| crystal | space group | method | shear elastic modulus [GPa] | Young's modulus [GPa] |
|---|---|---|---|---|
| Sc4Hf3O12 | #2 | r²SCAN | 81 | 214 |
| Ti15Ga2Sn3 | Cm | GGA-PBE | 31 | 84 |
| AgHgSbTe3 | #9 | r²SCAN+rVV10 | 8 | 22 |
| Mg4Au5Sn4 | #215 | GGA-PBE | 23 | 62 |
| poly(dicarbon monofluoride) (C2F) | #164 | r²SCAN+rVV10 | 90 | 219 |
| Hf2ZnAl3 | #166 | r²SCAN | 106.6 | 250 |
| EuCuZnP2 | #156 | r²SCAN | 42 | 109 |
| YAu4In | #216 | GGA-PBE | 30.1 | 82 |
| LaBi2O4I | #123 | r²SCAN+rVV10 | 39 | 98 |
| YCo4B4 | #86 | r²SCAN | 124 | 316 |
| LaZn4 | #139 | GGA-PBE | 27 | 72 |
| Zr2N2S | #164 | GGA-PBE | 78 | 201 |
| BaZn2P2 | #139 | r²SCAN | 33 | 84 |
| W2Ni2OsSi | Cmcm | r²SCAN | 144 | 374 |
| ZnMnTi2O6 | #146 | r²SCAN | 76 | 199 |
| Li4Eu3GeAs2 | #166 | r²SCAN+rVV10 | 31.1 | 74 |
| GdMg2Au3 | #164 | r²SCAN | 30 | 79 |
| Os2SbAsTe2 | P21 | r²SCAN | 93 | 227 |
| Gd2In | #194 | r²SCAN | 26 | 67 |
| RbKBiAs | #19 | r²SCAN+rVV10 | 7 | 18 |
| EuZrNbB6 | #183 | r²SCAN | 201.8 | 458 |
| Nd4O5(O2)2 | #12 | r²SCAN+rVV10 | 36 | 93 |
| beta-SrBr2 | Fm-3m | r²SCAN+rVV10 | 12 | 32 |
| osmium disilicide (OsSi2) | #12 | r²SCAN | 148 | 363 |
| MnVO2F4 | P1 | r²SCAN+U | 40 | 84 |
| sodium lutetium fluoride (NaLuF4) | #141 | r²SCAN | 40 | 103 |
| Ni3ZnC | #221 | r²SCAN | 62 | 169 |
| Zr4AsTe3 | #187 | r²SCAN | 68 | 167 |
| SrCoIn5 | P4/mmm | r²SCAN | 35 | 86 |
| CaAu2Ga2 | P4/nmm | r²SCAN | 23 | 62 |
| ordered Ni2Sn0.5Ge0.5 | #31 | r²SCAN | 33.9 | 95 |
| RbScO2 | R-3m | r²SCAN+rVV10 | 68 | 169 |